Crystal; Case; Theory; Remark; ¹¹⁵In quadrupolar coupling constant C_Q [MHz]; Asymmetry parameter η of the electric field gradient tensor
amorphous In-Zn oxide (In:Zn = 5:1); "In atom (neighbours O at 2.08, 2.13, 2.15, 2.18 and 2.21 Å; H at 1.89 Å; nearest metal Zn at 3.13 Å; 1.89 Å from the defect) at an O vacancy with one H 4.1 Å away (charge +1; as H on metal; the missing O was bonded to 4 In; the metals nearest to the vacant site are In at 2.2 Å, In at 2.3 Å, In at 2.5 Å, In at 2.7 Å and Zn at 2.9 Å)"; HSE06 on r2SCAN geometries; "such values missed their lab check, which had only other elements; a learned potential made the glass"; 151; 0.59